First-principles data

| Crystal | Case | Theory | Remark | Result |
|---|---|---|---|---|
| α-cristobalite SiO2(101) with 4.9 single silanols per nm² | reaction O-H* + Ta(OMe)5 → O-Ta(OMe)4* + MeOH (first ligand exchange), 1.63 nm² cell | rev-vdW-DF2//r2SCAN+rVV10 | r2SCAN+rVV10 missed its lab check on barriers | transition-state energy above the adsorbed reactants 0.00 eV; ΔETS (vs. separated reactants) -1.32 eV; activation barrier for the reverse reaction, starting from the adsorbed products 0.43 eV; overall energy barrier including desorption (largest rise from any state to a subsequent one) 0.96 eV |
| (2×1) Ge(100) with one hydrogen atom chemisorbed on each atom of the surface dimers | etch step (*Ge)2(*GeH)Ge(OH) + H2O(g) + H2O(g) → (*Ge)2Ge(OH)2 + *GeH2 + H2O(g) (H2O breaking the Ge-Ge dimer bond, with a second H2O as the proton's relay), lateral cell size: 1.28 nm² | RPBE//r2SCAN+rVV10 | r2SCAN+rVV10 missed its lab check on barriers | intrinsic activation barrier (referenced to the adsorbed reactants) 1.44 eV; ΔETS vs. isolated reactants 1.13 eV; Ea,rev (from adsorbed products) 0.83 eV |